Calculated properties

formula & symmetry & theory & remark & top zone-centre optical mode [cm-1] \\
\hline
LaTi$_{2}$Ir$_{3}$ & P4/mmm & r²SCAN & without LO-TO splitting & 327 \\